crystal, case, functional, remark, core-level Hf 4f7/2 binding-energy shift (relative to Hf bonded to 2 Cl and 10 C in gaseous HfCp2Cl2) [eV]
"hydroxylated monoclinic HfO2(-111), with 2.3 terminal OH and 2.3 bridging OH per nm²", "Hf atom (bonded to 10 C and 2 Cl, and to O of the surface) of intact adsorbed HfCp2Cl2, coverage 0.76 per nm²", HSE06 ΔSCF on r2SCAN+rVV10 geometries, not checked against measurements; less sure for a transition metal in a compound, -0.52